Relaxed structures from a DFT study of Sb on Mo's site at the ⟨100⟩ edge dislocation in Mo (Im-3m)

They can include metastable forms and reference structures, such as a clean host or a free molecule. Learned potentials proposed many of the starting structures, and made any amorphous part.

The defect in the dipole's cell (Mo587Sb), relaxed in PBEsol with the first 374 atoms held:
588
Lattice="33.1361 0 0 0.0801 30.9729 2.2131 0 0 8.8525" pbc="T T T"
Mo 2.434 0.115 2.214
Mo 5.752 0.269 2.214
Mo 12.323 0.321 2.215
Mo 9.05 0.395 2.215
Mo 17.471 2.063 2.214
Mo 0.67 2.172 2.214
Mo 3.99 2.324 2.214
Mo 14.122 2.3 2.215
Mo 7.349 2.524 2.214
Mo 10.694 2.629 2.215
Mo 19.206 4.133 2.215
Mo 28.83 4.128 2.214
Mo 15.973 4.303 2.215
Mo 32.056 4.253 2.214
Mo 2.166 4.386 2.214
Mo 5.458 4.538 2.214
Mo 12.685 4.525 2.216
Mo 8.857 4.796 2.215
Mo 24.039 6.228 2.215
Mo 20.884 6.273 2.215
Mo 27.196 6.273 2.215
Mo 17.724 6.394 2.215
Mo 30.359 6.372 2.214
Mo 0.39 6.494 2.215
Mo 3.573 6.622 2.215
Mo 11.289 6.626 2.218
Mo 14.548 6.554 2.215
Mo 6.757 6.777 2.215
Mo 19.416 8.543 2.215
Mo 22.511 8.459 2.215
Mo 25.614 8.457 2.215
Mo 28.721 8.528 2.214
Mo 31.82 8.642 2.214
Mo 16.344 8.687 2.215
Mo 1.76 8.773 2.214
Mo 13.34 8.846 2.216
Mo 4.787 8.926 2.214
Mo 7.712 9.121 2.216
Mo 10.466 9.086 2.216
Mo 21.018 10.728 2.215
Mo 24.078 10.677 2.214
Mo 27.144 10.715 2.214
Mo 30.202 10.817 2.214
Mo 17.98 10.856 2.215
Mo 0.104 10.951 2.214
Mo 14.979 11.032 2.215
Mo 3.113 11.105 2.214
Mo 12.019 11.245 2.215
Mo 6.087 11.284 2.215
Mo 9.059 11.44 2.216
Mo 22.566 12.93 2.214
Mo 25.606 12.921 2.214
Mo 19.54 13.039 2.215
Mo 28.644 13.005 2.214
Mo 31.664 13.139 2.214
Mo 16.539 13.212 2.215
Mo 1.531 13.295 2.214
Mo 13.554 13.409 2.215
Mo 4.524 13.46 2.214
Mo 7.526 13.598 2.215
Mo 10.556 13.59 2.215
Mo 33.128 15.487 2.214
Mo 2.993 15.645 2.214
Mo 15.066 15.583 2.214
Mo 6.005 15.781 2.215
Mo 9.036 15.83 2.215
Mo 12.066 15.757 2.214
Mo 1.456 17.835 2.215
Mo 13.58 17.935 2.214
Mo 4.477 17.969 2.215
Mo 10.555 18.044 2.214
Mo 7.514 18.054 2.215
Mo 2.918 20.157 2.215
Mo 12.102 20.246 2.214
Mo 5.977 20.26 2.215
Mo 9.043 20.297 2.214
Mo 4.4 22.446 2.214
Mo 7.506 22.517 2.214
Mo 10.61 22.515 2.213
Mo 2.761 24.602 2.214
Mo 5.925 24.702 2.214
Mo 9.081 24.747 2.214
Mo 12.236 24.702 2.214
Mo 4.29 26.847 2.214
Mo 7.504 26.938 2.214
Mo 10.705 26.945 2.214
Mo 2.599 28.945 2.214
Mo 5.874 29.08 2.214
Mo 12.366 29.101 2.214
Mo 9.124 29.161 2.214
Mo 0.778 0.038 4.427
Mo 4.091 0.192 4.427
Mo 13.983 0.196 4.428
Mo 7.407 0.346 4.428
Mo 10.68 0.395 4.428
Mo 32.161 2.1 4.427
Mo 2.322 2.247 4.427
Mo 15.801 2.174 4.428
Mo 5.661 2.414 4.427
Mo 12.339 2.514 4.428
Mo 9 2.595 4.428
Mo 20.811 4.069 4.428
Mo 27.222 4.077 4.428
Mo 17.583 4.215 4.428
Mo 30.44 4.188 4.428
Mo 0.538 4.319 4.428
Mo 14.342 4.405 4.428
Mo 3.791 4.456 4.427
Mo 7.144 4.661 4.428
Mo 10.455 4.899 4.429
Mo 22.459 6.238 4.428
Mo 25.615 6.241 4.428
Mo 19.301 6.326 4.428
Mo 28.774 6.317 4.427
Mo 31.938 6.432 4.428
Mo 16.128 6.475 4.428
Mo 1.97 6.557 4.427
Mo 12.932 6.615 4.43
Mo 5.148 6.69 4.428
Mo 8.415 6.878 4.427
Mo 24.06 8.447 4.428
Mo 20.96 8.493 4.428
Mo 27.167 8.486 4.428
Mo 17.872 8.609 4.428
Mo 30.271 8.582 4.427
Mo 0.225 8.705 4.427
Mo 3.281 8.844 4.428
Mo 14.824 8.769 4.429
Mo 11.86 8.926 4.429
Mo 6.259 9.002 4.428
Mo 9.098 9.301 4.43
Mo 22.546 10.692 4.428
Mo 25.611 10.685 4.427
Mo 19.496 10.786 4.428
Mo 28.675 10.76 4.427
Mo 16.474 10.94 4.428
Mo 31.725 10.88 4.427
Mo 1.613 11.026 4.427
Mo 13.495 11.123 4.428
Mo 4.602 11.191 4.428
Mo 7.555 11.398 4.428
Mo 10.557 11.389 4.429
Mo 24.086 12.912 4.427
Mo 21.05 12.973 4.428
Mo 27.127 12.953 4.427
Mo 18.036 13.118 4.428
Mo 30.156 13.068 4.427
Mo 0.031 13.216 4.427
Mo 15.046 13.31 4.428
Mo 3.028 13.378 4.427
Mo 6.022 13.54 4.428
Mo 12.062 13.508 4.428
Mo 9.043 13.622 4.428
Mo 31.628 15.407 4.428
Mo 16.56 15.487 4.427
Mo 1.492 15.567 4.427
Mo 4.498 15.715 4.428
Mo 13.567 15.676 4.427
Mo 7.518 15.821 4.428
Mo 10.553 15.811 4.428
Mo 33.089 17.759 4.428
Mo 2.965 17.906 4.428
Mo 15.084 17.856 4.427
Mo 5.994 18.022 4.428
Mo 12.071 18.002 4.427
Mo 9.035 18.062 4.428
Mo 1.396 20.094 4.428
Mo 4.446 20.214 4.428
Mo 13.624 20.189 4.427
Mo 7.51 20.289 4.427
Mo 10.575 20.283 4.427
Mo 2.85 22.392 4.428
Mo 5.954 22.488 4.427
Mo 9.06 22.527 4.427
Mo 12.161 22.481 4.427
Mo 4.346 24.657 4.427
Mo 7.506 24.734 4.427
Mo 10.661 24.736 4.427
Mo 2.68 26.786 4.427
Mo 5.898 26.898 4.427
Mo 12.31 26.905 4.427
Mo 9.107 26.956 4.427
Mo 0.96 28.874 4.427
Mo 4.24 29.016 4.427
Mo 14.005 29.014 4.428
Mo 7.503 29.132 4.427
Mo 10.745 29.151 4.428
Mo 2.434 0.115 6.641
Mo 5.753 0.269 6.64
Mo 12.323 0.321 6.641
Mo 9.05 0.395 6.641
Mo 17.471 2.063 6.641
Mo 0.67 2.172 6.641
Mo 3.99 2.324 6.64
Mo 14.122 2.3 6.641
Mo 7.349 2.524 6.641
Mo 10.694 2.629 6.641
Mo 19.206 4.133 6.641
Mo 28.83 4.128 6.641
Mo 15.973 4.303 6.641
Mo 32.056 4.253 6.641
Mo 2.166 4.386 6.641
Mo 5.458 4.538 6.64
Mo 12.685 4.525 6.642
Mo 8.857 4.797 6.641
Mo 24.039 6.228 6.641
Mo 20.884 6.273 6.641
Mo 27.196 6.273 6.641
Mo 17.724 6.394 6.641
Mo 30.359 6.372 6.64
Mo 0.39 6.494 6.641
Mo 3.573 6.622 6.641
Mo 11.289 6.626 6.643
Mo 14.548 6.554 6.642
Mo 6.757 6.777 6.641
Mo 19.416 8.543 6.641
Mo 22.511 8.459 6.641
Mo 25.614 8.457 6.641
Mo 28.721 8.528 6.641
Mo 31.82 8.642 6.64
Mo 16.344 8.687 6.642
Mo 1.76 8.773 6.64
Mo 13.34 8.846 6.643
Mo 4.787 8.926 6.641
Mo 7.712 9.121 6.642
Mo 10.466 9.086 6.643
Mo 21.018 10.728 6.641
Mo 24.078 10.677 6.641
Mo 27.144 10.715 6.64
Mo 30.202 10.817 6.64
Mo 17.98 10.856 6.641
Mo 0.104 10.951 6.64
Mo 14.979 11.032 6.641
Mo 3.113 11.105 6.64
Mo 12.019 11.245 6.641
Mo 6.087 11.284 6.641
Mo 9.059 11.44 6.642
Mo 22.566 12.93 6.641
Mo 25.606 12.921 6.64
Mo 19.54 13.039 6.641
Mo 28.644 13.005 6.64
Mo 31.664 13.139 6.64
Mo 16.539 13.212 6.641
Mo 1.531 13.295 6.64
Mo 13.554 13.409 6.641
Mo 4.524 13.46 6.64
Mo 7.526 13.598 6.641
Mo 10.556 13.59 6.641
Mo 33.128 15.487 6.64
Mo 2.993 15.645 6.641
Mo 15.066 15.583 6.64
Mo 6.005 15.781 6.641
Mo 9.036 15.83 6.641
Mo 12.066 15.757 6.641
Mo 1.456 17.835 6.641
Mo 13.58 17.935 6.64
Mo 4.477 17.969 6.641
Mo 10.555 18.044 6.64
Mo 7.514 18.054 6.641
Mo 2.918 20.157 6.641
Mo 12.102 20.246 6.64
Mo 5.977 20.26 6.641
Mo 9.043 20.297 6.64
Mo 4.4 22.446 6.641
Mo 7.506 22.517 6.64
Mo 10.61 22.515 6.64
Mo 2.761 24.602 6.641
Mo 5.925 24.702 6.64
Mo 9.081 24.747 6.64
Mo 12.236 24.702 6.64
Mo 4.29 26.847 6.64
Mo 7.504 26.938 6.64
Mo 10.705 26.945 6.64
Mo 2.599 28.945 6.64
Mo 5.874 29.08 6.64
Mo 12.366 29.101 6.641
Mo 9.124 29.161 6.64
Mo 0.778 0.038 8.854
Mo 4.091 0.192 8.854
Mo 13.983 0.196 8.854
Mo 7.407 0.346 8.854
Mo 10.68 0.395 8.855
Mo 32.161 2.1 8.854
Mo 2.322 2.247 8.854
Mo 15.801 2.174 8.855
Mo 5.661 2.414 8.854
Mo 12.339 2.514 8.855
Mo 9 2.595 8.855
Mo 20.811 4.069 8.854
Mo 27.222 4.077 8.854
Mo 17.583 4.215 8.854
Mo 30.44 4.188 8.854
Mo 0.538 4.319 8.854
Mo 14.341 4.405 8.855
Mo 3.791 4.456 8.854
Mo 7.144 4.661 8.855
Mo 10.456 4.897 8.856
Mo 22.459 6.238 8.855
Mo 25.615 6.241 8.855
Mo 19.301 6.326 8.855
Mo 28.774 6.317 8.854
Mo 31.938 6.432 8.855
Mo 16.128 6.475 8.855
Mo 1.97 6.557 8.854
Mo 12.932 6.615 8.857
Mo 5.148 6.69 8.855
Mo 8.415 6.878 8.854
Mo 24.06 8.447 8.855
Mo 20.96 8.493 8.855
Mo 27.167 8.486 8.854
Mo 17.872 8.609 8.855
Mo 30.271 8.582 8.854
Mo 0.225 8.705 8.854
Mo 3.281 8.844 8.854
Mo 14.824 8.769 8.856
Mo 11.86 8.926 8.856
Mo 6.259 9.002 8.855
Mo 9.098 9.301 8.856
Mo 22.546 10.692 8.854
Mo 25.611 10.685 8.854
Mo 19.496 10.786 8.855
Mo 28.675 10.76 8.854
Mo 16.474 10.94 8.855
Mo 31.725 10.88 8.854
Mo 1.613 11.026 8.854
Mo 13.495 11.123 8.855
Mo 4.602 11.192 8.854
Mo 7.555 11.398 8.854
Mo 10.557 11.389 8.855
Mo 24.086 12.912 8.854
Mo 21.05 12.973 8.854
Mo 27.127 12.953 8.854
Mo 18.036 13.118 8.855
Mo 30.156 13.068 8.854
Mo 0.031 13.216 8.854
Mo 15.046 13.31 8.855
Mo 3.028 13.378 8.854
Mo 6.022 13.54 8.855
Mo 12.062 13.508 8.855
Mo 9.043 13.622 8.855
Mo 31.628 15.407 8.854
Mo 16.56 15.487 8.854
Mo 1.492 15.567 8.854
Mo 4.498 15.715 8.855
Mo 13.567 15.676 8.854
Mo 7.518 15.821 8.855
Mo 10.553 15.811 8.854
Mo 33.089 17.759 8.855
Mo 2.965 17.906 8.854
Mo 15.084 17.856 8.854
Mo 5.994 18.022 8.855
Mo 12.071 18.002 8.854
Mo 9.035 18.062 8.854
Mo 1.396 20.094 8.855
Mo 4.446 20.214 8.854
Mo 13.624 20.189 8.854
Mo 7.51 20.289 8.854
Mo 10.575 20.283 8.854
Mo 2.85 22.392 8.854
Mo 5.954 22.488 8.854
Mo 9.06 22.527 8.854
Mo 12.161 22.481 8.854
Mo 4.346 24.657 8.854
Mo 7.506 24.734 8.854
Mo 10.661 24.736 8.853
Mo 2.68 26.786 8.854
Mo 5.898 26.898 8.854
Mo 12.31 26.905 8.854
Mo 9.107 26.956 8.854
Mo 0.96 28.874 8.854
Mo 4.24 29.016 8.854
Mo 14.005 29.014 8.854
Mo 7.503 29.132 8.854
Mo 10.745 29.151 8.854
Mo 15.672 0.064 2.215
Mo 24.001 1.821 2.214
Mo 20.755 1.891 2.214
Mo 27.248 1.891 2.215
Mo 30.52 2.026 2.214
Mo 22.419 4.035 2.215
Mo 25.62 4.037 2.215
Mo 24.085 15.143 2.214
Mo 21.057 15.216 2.215
Mo 27.116 15.192 2.213
Mo 30.128 15.327 2.214
Mo 18.055 15.388 2.214
Mo 22.567 17.384 2.212
Mo 25.596 17.372 2.215
Mo 28.6 17.508 2.214
Mo 19.567 17.559 2.214
Mo 31.592 17.676 2.215
Mo 16.58 17.76 2.214
Mo 24.071 19.536 2.213
Mo 21.105 19.717 2.211
Mo 27.044 19.68 2.217
Mo 18.141 19.933 2.215
Mo 30.015 19.861 2.215
Mo 33.02 20.022 2.215
Mo 15.139 20.117 2.214
Mo 25.452 21.827 2.234
Mo 22.659 21.857 2.206
Mo 28.358 22.045 2.216
Mo 19.778 22.109 2.214
Mo 31.37 22.199 2.216
Mo 1.305 22.333 2.215
Mo 16.772 22.283 2.213
Mo 13.704 22.431 2.214
Mo 26.388 24.189 2.214
Mo 29.57 24.345 2.21
Mo 18.56 24.412 2.212
Mo 32.737 24.481 2.217
Mo 15.394 24.58 2.214
Mo 24.154 26.211 2.233
Mo 20.444 26.44 2.233
Mo 27.67 26.415 2.218
Mo 30.954 26.587 2.215
Mo 1.064 26.722 2.214
Mo 17.159 26.669 2.216
Mo 13.918 26.841 2.214
Mo 22.414 28.395 2.231
Mo 25.748 28.429 2.208
Mo 29.121 28.642 2.216
Mo 19.004 28.684 2.217
Mo 32.446 28.801 2.214
Mo 15.654 28.909 2.215
Mo 24.073 30.591 2.213
Mo 20.789 30.687 2.223
Mo 27.359 30.693 2.213
Mo 17.437 30.915 2.215
Mo 30.681 30.856 2.215
Mo 21.773 24.274 2.264
Mo 22.38 1.836 4.428
Mo 25.621 1.841 4.428
Mo 19.114 1.97 4.424
Mo 28.879 1.956 4.426
Mo 24.017 4.021 4.428
Mo 22.568 15.163 4.427
Mo 25.603 15.151 4.427
Mo 19.554 15.295 4.428
Mo 28.624 15.255 4.427
Mo 24.081 17.351 4.427
Mo 27.102 17.43 4.427
Mo 21.061 17.463 4.427
Mo 30.096 17.59 4.428
Mo 18.075 17.658 4.427
Mo 22.575 19.583 4.426
Mo 25.567 19.575 4.427
Mo 19.626 19.834 4.427
Mo 28.528 19.773 4.427
Mo 31.513 19.946 4.428
Mo 16.644 20.03 4.427
Mo 24.022 21.701 4.426
Mo 21.254 21.999 4.426
Mo 26.868 21.951 4.426
Mo 29.843 22.127 4.427
Mo 18.29 22.195 4.426
Mo 32.898 22.269 4.428
Mo 15.245 22.364 4.427
Mo 24.7 24.119 4.429
Mo 20.175 24.324 4.426
Mo 27.94 24.272 4.427
Mo 31.139 24.417 4.428
Mo 1.179 24.544 4.427
Mo 16.99 24.496 4.427
Mo 13.819 24.649 4.427
Mo 22.568 26.148 4.427
Mo 25.944 26.317 4.427
Mo 29.313 26.509 4.428
Mo 18.795 26.565 4.427
Mo 32.581 26.657 4.428
Mo 15.536 26.76 4.427
Mo 24.096 28.397 4.427
Mo 20.76 28.498 4.427
Mo 27.441 28.547 4.428
Mo 30.791 28.724 4.428
Mo 17.32 28.802 4.427
Mo 22.436 30.611 4.427
Mo 25.715 30.622 4.428
Mo 19.128 30.793 4.427
Mo 29.022 30.775 4.428
Mo 32.34 30.934 4.427
Mo 15.672 0.062 6.641
Mo 24.002 1.822 6.641
Mo 20.755 1.888 6.641
Mo 27.246 1.89 6.641
Mo 30.517 2.025 6.641
Mo 22.418 4.035 6.641
Mo 25.619 4.037 6.641
Mo 24.085 15.143 6.64
Mo 21.057 15.217 6.64
Mo 27.116 15.192 6.64
Mo 30.128 15.328 6.64
Mo 18.055 15.388 6.641
Mo 22.567 17.385 6.641
Mo 25.597 17.372 6.639
Mo 28.6 17.508 6.642
Mo 19.567 17.558 6.639
Mo 31.592 17.676 6.641
Mo 16.58 17.761 6.64
Mo 24.071 19.536 6.639
Mo 21.105 19.716 6.643
Mo 27.044 19.68 6.636
Mo 18.141 19.933 6.639
Mo 30.015 19.861 6.64
Mo 33.02 20.022 6.641
Mo 15.139 20.117 6.64
Mo 25.452 21.827 6.617
Mo 22.659 21.856 6.645
Mo 28.358 22.044 6.638
Mo 19.778 22.109 6.638
Mo 31.37 22.199 6.64
Mo 1.304 22.333 6.64
Mo 16.772 22.283 6.641
Mo 13.704 22.431 6.64
Mo 26.388 24.189 6.641
Mo 21.775 24.275 6.586
Mo 29.57 24.345 6.645
Mo 18.56 24.412 6.641
Mo 32.736 24.481 6.638
Mo 15.394 24.58 6.639
Mo 24.152 26.21 6.624
Mo 20.442 26.44 6.62
Mo 27.67 26.414 6.637
Mo 30.954 26.587 6.64
Mo 1.064 26.722 6.64
Mo 17.159 26.669 6.638
Mo 13.918 26.841 6.641
Mo 22.414 28.395 6.623
Mo 25.747 28.429 6.648
Mo 29.122 28.642 6.64
Mo 19.003 28.684 6.636
Mo 32.446 28.801 6.641
Mo 15.654 28.909 6.64
Mo 24.073 30.591 6.643
Mo 20.789 30.687 6.631
Mo 27.359 30.693 6.642
Mo 17.438 30.915 6.64
Mo 30.68 30.856 6.641
Mo 22.38 1.836 8.853
Mo 25.621 1.841 8.853
Mo 19.114 1.97 8.856
Mo 28.879 1.956 8.855
Mo 24.017 4.021 8.854
Mo 22.568 15.163 8.853
Mo 25.604 15.152 8.853
Mo 19.554 15.296 8.854
Mo 28.624 15.255 8.853
Mo 24.08 17.353 8.853
Mo 27.103 17.433 8.853
Mo 21.06 17.464 8.853
Mo 30.096 17.593 8.854
Mo 18.073 17.66 8.853
Mo 22.583 19.593 8.852
Mo 25.571 19.565 8.852
Mo 19.631 19.843 8.853
Mo 28.523 19.785 8.854
Mo 31.512 19.945 8.854
Mo 16.646 20.031 8.853
Mo 24.087 21.701 8.852
Mo 21.265 22.005 8.852
Mo 26.89 21.951 8.853
Mo 29.861 22.115 8.854
Mo 18.289 22.191 8.853
Mo 32.903 22.269 8.854
Mo 15.244 22.365 8.853
Mo 20.159 24.311 8.852
Sb 24.019 24.344 8.857
Mo 28.003 24.258 8.854
Mo 31.151 24.414 8.854
Mo 1.181 24.543 8.853
Mo 16.997 24.499 8.853
Mo 13.821 24.648 8.853
Mo 22.096 26.333 8.851
Mo 26.056 26.29 8.853
Mo 29.327 26.513 8.854
Mo 18.807 26.568 8.853
Mo 32.581 26.655 8.854
Mo 15.543 26.759 8.853
Mo 24.066 28.383 8.854
Mo 27.453 28.545 8.854
Mo 20.682 28.562 8.853
Mo 30.79 28.726 8.854
Mo 17.324 28.8 8.853
Mo 22.435 30.605 8.854
Mo 25.71 30.617 8.854
Mo 19.117 30.804 8.853
Mo 29.021 30.778 8.854
Mo 32.34 30.934 8.854
